DFT results

gas-phase reaction CH2CHCHCH2 → CH2CHCHCH + H by PBE0-D3(BJ) (remark: not checked against measurements) → reaction enthalpy at 298 K 453.5 kJ/mol, reaction entropy at 298 K and 1 bar 125 J/(mol K)
vapor-phase conversion of MoCl4 and AlI3 into MoCl3I and AlClI2 by exchange of ligands by PW6B95-D3(BJ)//ωB97X-D3(BJ) (remark: not checked against measurements) → reaction enthalpy at 298 K -18.5 kJ/mol
vapor-phase conversion of WO2Cl2 and Zn(C2H5)2 into WO2(C2H5)Cl and Zn(C2H5)Cl by exchange of ligands by PW6B95-D3(BJ)//ωB97X-D3(BJ) (remark: not checked against measurements) → reaction enthalpy at 298 K -53.8 kJ/mol
the gas-phase reaction SiCl3OH → SiCl3O + H by ωB97M(2)//PBE0-D3(BJ) (remark: not checked against measurements) → reaction enthalpy at 298 K 514.7 kJ/mol
gas-phase reaction TaF3 → TaF2 + F by ωB97M(2)//PBE0-D3(BJ) (remark: a ground state's spin is unsure) → reaction enthalpy at 298 K 628.1 kJ/mol
the gas-phase reaction CH2CHCHCHCCH → CH2CCHCHCCH + H by CCSD(T)//PBE0-D3(BJ) → reaction enthalpy at 298 K 406.9 kJ/mol
gas-phase reaction Ru(EtCp)2 + HF → Ru(EtCp)F + EtCpH by r2SCAN-D4//PBE0-D3(BJ) (remark: not checked against measurements) → reaction enthalpy at 298 K 229.4 kJ/mol
the gas-phase reaction ZrMe4 + H2S → ZrMe3(SH) + CH4 by ωB97M(2)//PBE0-D3(BJ) (remark: not checked against measurements) → reaction enthalpy at 298 K -146.5 kJ/mol
the gas-phase oxidative addition Ir(acac)(cod) + HCl → IrH(acac)(cod)Cl, acac: acetylacetonate, cod: 1,5-cyclooctadiene by PW6B95-D3(BJ)//ωB97X-D3(BJ) (remark: the same calculation in ωB97M-V missed its lab check on transition metals' reaction enthalpies) → reaction enthalpy at 298 K -50.3 kJ/mol
gas-phase reaction Hf(N(CH3)2)3Cp + Si(OH)(NH2)3 → Hf(OSi(NH2)3)(N(CH3)2)2Cp + HN(CH3)2, second reactant: a molecular model of a silanol on nitride; surface modeled: silicon nitride by r2SCAN-D4//ωB97X-D3(BJ) (remark: not checked against measurements) → reaction enthalpy at 298 K -92.6 kJ/mol
gas-phase reaction TiBr4 + N2H4 → Ti(NH2NH)Br3 + HBr by PBE0-D3(BJ)//ωB97X-D3(BJ) (remark: the same calculation in ωB97M-V missed its lab check on transition metals' reaction enthalpies) → reaction enthalpy at 298 K -0.3 kJ/mol
gas-phase reaction GaH3 → GaH + H2 by r2SCAN-D4//PBE0-D3(BJ) (remark: not checked against measurements) → reaction enthalpy at 298 K 84.5 kJ/mol
the gas-phase oxidative addition Rh(acac) + CH3OH → RhH(CH3O)(acac), acac: acetylacetonate by PW6B95-D3(BJ)//ωB97X-D3(BJ) (remark: the same calculation in ωB97M-V missed its lab check on transition metals' reaction enthalpies; a ground state's spin is unsure) → reaction enthalpy at 298 K -99.7 kJ/mol
the gas-phase reaction SiEt4 + H2S → SiEt3(SH) + C2H6 by CCSD(T)//PBE0-D3(BJ) (remark: not checked against measurements) → reaction enthalpy at 298 K -69.9 kJ/mol
gas-phase reaction Si(CH3)3(OCH(CH2N(CH3)2)(CH3)) → CH3N(CH3)CH2C(CH3)O + SiH(CH3)3 by optB88-vdW//PBE0-D3(BJ) (remark: not checked against measurements) → reaction enthalpy at 298 K 149.8 kJ/mol
gas-phase reaction Mo(thd)3 + H2 → MoH(thd)2 + Hthd, thd: 2,2,6,6-tetramethyl-3,5-heptanedionato by PBE0-D3(BJ) (remark: not checked against measurements) → reaction enthalpy at 298 K 186.9 kJ/mol, reaction entropy at 298 K and 1 bar 90 J/(mol K)
gas-phase reaction Sr(dmap)2 + H2O → Sr(OH)(dmap) + Hdmap, dmap: 1-dimethylamino-2-propoxo by ωB97M-V//PBE0-D3(BJ) (remark: not checked against measurements) → reaction enthalpy at 298 K 43.9 kJ/mol, Gibbs energy of reaction at 298 K and 1 bar 25 kJ/mol, Gibbs energy of reaction at 500 K and 1 bar 11 kJ/mol, Gibbs energy of reaction at 700 K and 1 bar -3 kJ/mol
insertion NbCl5(g) + SiCl2(g) → Nb(SiCl3)Cl4(g) by CCSD(T)//ωB97X-D3(BJ) (remark: the same calculation in ωB97M-V missed its lab check on transition metals' reaction enthalpies) → reaction enthalpy at 298 K -136.2 kJ/mol
the gas-phase reaction SiH2Cl2 → SiHCl2 + H by r2SCAN+rVV10//PBE0-D3(BJ) (remark: not checked against measurements) → reaction enthalpy at 298 K 362.3 kJ/mol
gas-phase reaction Al(CH3CH(CH3)O)(CH3)2 + SiH(OSiH3)3 → AlH(CH3CH(CH3)O)(CH3) + Si(CH3)(OSiH3)3, second reactant: a molecular model of a hydride; surface modeled: silica by PBE0-D3(BJ)//ωB97X-D3(BJ) (remark: not checked against measurements) → reaction enthalpy at 298 K -14.6 kJ/mol
gas-phase reaction SiH3I → SiHI + H2 by rev-vdW-DF2//PBE0-D3(BJ) (remark: not checked against measurements) → reaction enthalpy at 298 K 167.6 kJ/mol
vapor-phase conversion of Ni(CO)3 into NiH(OH)(CO)3 via H2O oxidative addition by PW6B95-D3(BJ)//ωB97X-D3(BJ) (remark: the same calculation in ωB97M-V missed its lab check on transition metals' reaction enthalpies) → reaction enthalpy at 298 K 141.4 kJ/mol
gas-phase reaction NbCp(CO)4 → Nb(CO)4 + Cp by ωB97M(2)//PBE0-D3(BJ) (remark: not checked against measurements) → reaction enthalpy at 298 K 498.8 kJ/mol
gas-phase reaction ZrCl3(NiPr2) → ZrCl3(NHiPr) + propene by CCSD(T)//PBE0-D3(BJ) (remark: not checked against measurements) → reaction enthalpy at 298 K 83.2 kJ/mol